Calculated properties

| compound | symmetry | theory | total magnetic moment per atom [μB/atom] |
|---|---|---|---|
| Fe6Sn2GeSi3 | P-6m2 | WC | 0.51 |